DFT results

BaCu₁₀La (Pmmm) was studied in r2SCAN, where its interband ε2 (3 eV) equals 9.9 and its interband ε2 (5 eV) equals 6.6.
Sb-121 Moessbauer spectrometry of I₄SSb₄Se₃ (Pm) was studied in r2SCAN+rVV10, where its mean isomer shift against InSb equals -6.32 mm/s.
Within r2SCAN+U, AgCaF₆Ni (C2/c) is found to have a shear modulus of 22.8 GPa, a Young's modulus of 61.5 GPa, a Poisson ratio of 0.35, a density of 4.36 g/cm³, a hydrostatic bulk modulus of 59.8 GPa and a universal anisotropy index of 1.0.
ZnMoF5 (C2/c) was studied in r2SCAN+U (remark: elastically unstable), where its elastic constant (C46) equals 25.6 GPa.
Within r2SCAN, CuSrZn (C2/m) is found to have an interband ε2 (3 eV) of 6.5 and an interband ε2 (5 eV) of 3.6.
Within r2SCAN+rVV10, Tl4OF2 (I-42m) is found to have an electrons per atom (filled shells, Tl 6s) of 1.6, a band centre from the valence band top (filled shells, Tl 6s) of -4.00 eV, an electrons per atom (filled shells, Tl 6p) of 0.8, a band centre from the valence band top (filled shells, Tl 6p) of -3.43 eV, an electrons per atom (filled shells, O 2p) of 4.9 and a band centre from the valence band top (filled shells, O 2p) of -1.89 eV.
Si₂Te₂Y₅ (Cmce) was studied in r2SCAN+rVV10, where its bulk modulus equals 64 GPa.
CuNi₄Pd₅ (P4/mmm) was studied in r2SCAN, where its absorption of a small sphere in water (400 to 700 nm) equals 17 μm²/μm³ and its absorption of a small sphere in water (700 to 1350 nm) equals 3.3 μm²/μm³.